Simulation summary

With transition-state theory on r²SCAN+rVV10, we obtain for the etch step (*Ge)2(*GeBr)GeBr + HF(g) → (*Ge)2GeBrF + *GeHBr (HF breaking the Ge-Ge dimer bond) on Ge(100)-(2×1), with one Br on each dimer atom (1.28 nm² cell) (remark: this method missed its lab check on barriers) a log10 of the forward rate per vacant site (s⁻¹) from the gas at a reactant partial pressure of 1 Torr and 25 °C of -21.8, a log10 of the forward rate per vacant site (s⁻¹) from the gas at a reactant partial pressure of 1 Torr and 250 °C of -11.2, a log10 of the forward rate per vacant site (s⁻¹) from the gas at a reactant partial pressure of 1 Torr and 600 °C of -5.5, a log10 of the rate constant in s⁻¹ for reaction from the adsorbed state at 25 °C of -16.7, a log10 of the rate constant in s⁻¹ for reaction from the adsorbed state at 250 °C of -4.1 and a log10 of the rate constant in s⁻¹ for reaction from the adsorbed state at 600 °C of 2.6.
With transition-state theory on r²SCAN+rVV10, we obtain for the reaction Fe(CO)5 → Fe(CO)4* + CO (neutral ligand's displacement) on α-cristobalite SiO$_{2}$(101) with 4.9 single Si-OH groups per nm² (1.63 nm² simulation cell) (remark: not checked against measurements) a log10 of the rate in s⁻¹ per unoccupied site for gas-phase reactant at 1 Torr crossing the barrier at 100 °C of -13.9, a log10 of the rate in s⁻¹ per unoccupied site for gas-phase reactant at 1 Torr crossing the barrier at 200 °C of -10.6, a log10 of the rate in s⁻¹ per unoccupied site for gas-phase reactant at 1 Torr crossing the barrier at 300 °C of -8.4, a log10 of the rate in s⁻¹ per unoccupied site for gas-phase reactant at 1 Torr crossing the barrier at 400 °C of -6.9, a log10 of the rate constant in s⁻¹ from the adsorbed state at 100 °C of -8.4 and a log10 of the rate constant in s⁻¹ from the adsorbed state at 200 °C of -3.8.
Calculations on the reaction Si-H* + PCl3 → Si-PCl2* + HCl (ligand exchange on a hydrogen-ended surface) on Si(100)-2×1 slab with the dangling bond of every dimer atom saturated by one H (computational cell spanning 1.18 nm^2) with transition-state theory on rev-vdW-DF2//r²SCAN+rVV10 (remark: not checked against measurements; a lower path may exist) yield a log10 of the gas-surface reaction rate per available site (s⁻¹) at a reactant partial pressure of 1 Torr and 100 °C of -15.9, a log10 of the gas-surface reaction rate per available site (s⁻¹) at a reactant partial pressure of 1 Torr and 200 °C of -12.1, a log10 of the gas-surface reaction rate per available site (s⁻¹) at a reactant partial pressure of 1 Torr and 300 °C of -9.6, a log10 of the gas-surface reaction rate per available site (s⁻¹) at a reactant partial pressure of 1 Torr and 400 °C of -7.9, a log10 of the rate constant (s⁻¹) for reaction from the adsorbed state at 100 °C of -8.4 and a log10 of the rate constant (s⁻¹) for reaction from the adsorbed state at 200 °C of -3.9.